Simulation summary

Task: estimate the HSE06 result for triclinic AuBr₂Cs₂I₃ in P1̄.
Answer: computed VBM–CBM gap 0.65 eV

Task: estimate the HSE06 result for orthorhombic Cd₃MgS₂Te₂ in Pmm2 (+0.8% biaxial strain parallel to (100)).
Answer: computed VBM–CBM gap 1.71 eV

Task: estimate the HSE06 result for trigonal PtS₆SnTi in P3m1 (+1.6% (0001) biaxial strain, out-of-plane dimension fixed).
Answer: computed VBM–CBM gap 1.01 eV

Q: What does PBEsol give for tetragonal C₂NbTi in P4/mmm?
A: The computed VBM–CBM gap is 0.00 eV.

Q: What does HSE06 give for monoclinic Fe₃MnNi₃Pt in Cm (shear strain of +2.4% between the [010] and [001] directions) (remark: not the ground state)?
A: The computed VBM–CBM gap is 0.00 eV.

Task: estimate the HSE06 result for monoclinic C₂Lu₂N₄O in C2/c (-0.5% biaxial strain parallel to (001)).
Answer: computed VBM–CBM gap 4.93 eV

Task: estimate the PBEsol result for tetragonal LuNiRh₂ in P4/mmm (in the LuPt₂Ni lattice).
Answer: computed VBM–CBM gap 0.00 eV

Task: estimate the PBEsol result for orthorhombic ordered Zr₀.₇₅Ti₀.₂₅Se in Fdd2.
Answer: computed VBM–CBM gap 0.00 eV

Task: estimate the HSEsol result for orthorhombic Ag₂GeO₃ in Imm2.
Answer: computed VBM–CBM gap 1.23 eV
Experiment gives Ag2GeO3 (phase not stated) a band gap of 1.8 eV.

Task: estimate the HISS result for ScCoGa5 in P4/mmm.
Answer: computed VBM–CBM gap 0.00 eV

Task: estimate the LDA result for cubic TaTi₂ in Fd3̄m.
Answer: computed VBM–CBM gap 0.00 eV

Q: What does vdW-DF3-opt2 give for cubic As₃PbV₁₂ in Fm3̄?
A: The computed VBM–CBM gap is 0.00 eV.

Task: estimate the PBEsol result for tetragonal Ga₂VZn in I4̄m2 (uniaxially strained by -1.2% along [001]).
Answer: computed VBM–CBM gap 0.00 eV

Task: estimate the HSE06 result for rhombohedral BaCa₂CdSnZn₂ in R3m.
Answer: computed VBM–CBM gap 0.00 eV

Task: estimate the LDA result for trigonal ordered HfSe₁.₇₅Te₀.₂₅ in P3m1 (-1.5% biaxial strain parallel to (0001)).
Answer: computed VBM–CBM gap 0.00 eV

Q: What does sX-LDA give for monoclinic BaClSe in C2/m (in the BaSCl lattice)?
A: The computed VBM–CBM gap is 2.38 eV.

Task: estimate the HSE06 result for orthorhombic Ge₃PbSe₂Te₂ in Fmm2 (in the Sn₃PbSe₂Te₂ lattice).
Answer: computed VBM–CBM gap 1.05 eV

Q: What does PBEsol give for SrScS2 in Imma (C2/m order)?
A: The computed VBM–CBM gap is 0.00 eV.

Task: estimate the r2SCANh result for CuTeBiSe in R3m.
Answer: computed VBM–CBM gap 1.08 eV

Task: estimate the rVV10 result for trigonal RhC₆N₆H₃ in P3̄1m (remark: doubtful: it relaxed to a cell whose proportions differ from the given one's by over 8%).
Answer: computed VBM–CBM gap 5.08 eV

Task: estimate the LDA+U result for tetragonal Cu₂LuO₂ScSe₂ in P4mm.
Answer: computed VBM–CBM gap 1.43 eV

Task: estimate the SCAN+rVV10 result for rhombohedral HfS₃SeW in R3m.
Answer: computed VBM–CBM gap 0.00 eV

Task: estimate the optPBE-vdW result for Cs2La2SSe3 in P3m1.
Answer: computed VBM–CBM gap 2.27 eV

Task: estimate the TASK result for orthorhombic Be₂Hg₂MgTe₅ in Imm2.
Answer: computed VBM–CBM gap 1.30 eV